Computed values

Calculations on BaTi₂HfO₆ (space group #123) with DFT (PBEsol) yield a density of states within about 0.2 eV of the Fermi level of 0.458 states/eV per atom. Calculations on VMo₅Ge₂ (space group #115) with r²SCAN+rVV10 yield a density of states within about 0.2 eV of the Fermi level of 0.483 states/eV per atom. Calculations on TaPdTe₄ (space group #8) (+1% (100) biaxial strain) with rev-vdW-DF2 yield a density of states within about 0.2 eV of the Fermi level of 0.539 states/eV per atom, an energy relative to the unstrained cell of 1.503 meV/atom and a mean in-plane stress, positive in tension of 0.950 GPa. Calculations on LuFeSi (space group #129) with HISS yield a density of states within about 0.2 eV of the Fermi level of 0.476 states/eV per atom. With hybrid DFT (HSE06), we obtain for Ni₇GaAs₂ (space group #139) a density of states within about 0.2 eV of the Fermi level of 0.244 states/eV per atom. Calculations on TaNi₇ (space group #225) with OFR2 yield a density of states within about 0.2 eV of the Fermi level of 1.102 states/eV per atom, a spin polarisation near the Fermi level of -48.17 % and a largest spin moment on one atom of 0.770 μB. With DFT (LDA), we obtain for La₂Pt₃In₃ (space group #38) a density of states within about 0.2 eV of the Fermi level of 0.477 states/eV per atom. With HISS, we obtain for MgNb₂C (space group #160) a density of states within about 0.2 eV of the Fermi level of 0.277 states/eV per atom and a mean Fermi velocity of 3.497 10⁵ m/s. Calculations on Zr₂Mo₂CrC₅ (space group #160) with DFT (r2SCAN) yield a density of states within about 0.2 eV of the Fermi level of 0.237 states/eV per atom, a spin polarisation near the Fermi level of 0.56 % and a largest spin moment on one atom of 2.214 μB. With DFT (r2SCAN), we obtain for MgRh₄CoGa₂ (space group #123) (remark: doubtful: the run may have ended in a false, metastable or unconverged electronic or spin state) a density of states within about 0.2 eV of the Fermi level of 0.329 states/eV per atom, a spin polarisation near the Fermi level of -25.08 % and a largest spin moment on one atom of 2.288 μB. Calculations on Ca2PdAu3In2 (space group P3m1) (at 1 GPa) with DFT (PBEsol) yield a density of states within about 0.2 eV of the Fermi level of 0.471 states/eV per atom. Calculations on Ag₂Te₂Se (space group #12) with DFT (PBEsol) yield a density of states within about 0.2 eV of the Fermi level of 0.526 states/eV per atom. With r²SCAN+SOC, we obtain for Zr₂Mn (space group #139) a density of states within about 0.2 eV of the Fermi level of 1.133 states/eV per atom. With WC, we obtain for Ca2PdAu3Cd2 (space group P3m1) a density of states within about 0.2 eV of the Fermi level of 0.375 states/eV per atom. Calculations on caesium hexafluoroiridate(IV) (Cs₂IrF₆) (space group #225) with LAK yield a density of states within about 0.2 eV of the Fermi level of 0.904 states/eV per atom, a spin polarisation near the Fermi level of -100 % and a largest spin moment on one atom of 0.724 μB. With DFT (PBEsol), we obtain for Cu₃AlTe₄ (space group #121) a density of states within about 0.2 eV of the Fermi level of 0.588 states/eV per atom. With DFT (r2SCAN), we obtain for ZrCuAl (space group #74) a density of states within about 0.2 eV of the Fermi level of 1.097 states/eV per atom. With hybrid DFT (HSE06), we obtain for Hf6CoS2 (space group P-62m) a density of states within about 0.2 eV of the Fermi level of 0.397 states/eV per atom. Calculations on Nb₂W₇ (space group #164) with LDA (VWN) (remark: doubtful) yield a density of states within about 0.2 eV of the Fermi level of 0.416 states/eV per atom. Calculations on Nb₅Pb (space group #65) (-0.5% (010) biaxial strain) with hybrid DFT (HSE06) yield a density of states within about 0.2 eV of the Fermi level of 0.629 states/eV per atom, an energy relative to the unstrained cell of 0.828 meV/atom and a mean in-plane stress, positive in tension of -1.400 GPa. With DFT (PBEsol), we obtain for Mo3NbAl2N2 (space group P3m1) a density of states within about 0.2 eV of the Fermi level of 0.806 states/eV per atom. With WC, we obtain for MnIr₂Zn (space group #225) (remark: not the ground state) a density of states within about 0.2 eV of the Fermi level of 0.668 states/eV per atom, a mean Fermi velocity of 2.764 10⁵ m/s, a spin polarisation near the Fermi level of 89.20 % and a largest spin moment on one atom of 2.872 μB. With DFT (PBEsol), we obtain for SrSc₄Ga₅ (space group #123) (remark: doubtful) a density of states within about 0.2 eV of the Fermi level of 0.496 states/eV per atom. Calculations on HfTaW₂C₄ (space group #12) (+1.6% biaxial strain in (001), no Poisson relaxation) with DFT (PBEsol) yield a density of states within about 0.2 eV of the Fermi level of 0.245 states/eV per atom, an energy relative to the unstrained cell of 13.62 meV/atom and a mean in-plane stress, positive in tension of 12.73 GPa. With hybrid DFT (HSE06), we obtain for TiNiCu₂ (space group #11) (-0.5% (001) biaxial strain) a density of states within about 0.2 eV of the Fermi level of 0.313 states/eV per atom, an energy relative to the unstrained cell of 0.562 meV/atom and a mean in-plane stress, positive in tension of -1.356 GPa. Calculations on SnWS₂Se₂ (space group #6) (at 4 GPa) with DFT (LDA) yield a density of states within about 0.2 eV of the Fermi level of 0.282 states/eV per atom. Calculations on TaPt₂S₂Se₄ (space group #156) with rev-vdW-DF2 yield a density of states within about 0.2 eV of the Fermi level of 0.340 states/eV per atom. Calculations on silicon(IV) selenide (SiSe₂) (space group #194) with rVV10 (remark: doubtful) yield a density of states within about 0.2 eV of the Fermi level of 0.468 states/eV per atom. Calculations on CoIrNiSi6 (space group P3m1) with SCAN yield a density of states within about 0.2 eV of the Fermi level of 0.231 states/eV per atom. Calculations on PdNi5 (space group P-62m) (on the lattice of MnNi5) with DFT (LDA) yield a density of states within about 0.2 eV of the Fermi level of 1.877 states/eV per atom, a spin polarisation near the Fermi level of -82.65 % and a largest spin moment on one atom of 0.654 μB. Calculations on NbCrPt₆ (space group #123) with r²SCAN+SOC yield a density of states within about 0.2 eV of the Fermi level of 0.679 states/eV per atom, a largest spin moment on one atom of 3.509 μB and a largest orbital moment on one atom, in size of 0.065 μB. With rev-vdW-DF2, we obtain for Ga₄N₂PSb (space group #160) (at the lattice parameters of Al₄N₂PSb) a density of states within about 0.2 eV of the Fermi level of 0.180 states/eV per atom.